Ag2PbSeI2 [R3m] was studied in r2SCAN, where its atomic volume equals 33 Å3/atom.